At the r²SCAN level, a tantalum dopant on a calcium site (TaCa) (next to 6 Ge) in CaInGe (space group #194) (doped with 25% tantalum) shows a unit cell dimension a of 4.538 Å, an average nearest-neighbor distance at the 6-coordinate dopant site of 2.784 Å and a relative variation of the volume per atom of -4.703 %.
At the r²SCAN level, VSnS2Se2 (space group Cm) shows an average DOS within approximately ±0.4 eV of the Fermi level of 0.418 states/eV per atom, a near-EF spin polarization of 64.00 % and a maximum local spin moment of 1.272 μ_B.
At the r²SCAN+rVV10 level, Na2AuSn3 (space group P63/mmc) shows a ΔHf of -0.31 eV per atom.
At the PBEsol level, In2AlN3(100) (space group #119) (t_film = 10.1 Å) shows a calculated bandgap energy of 0.67 eV.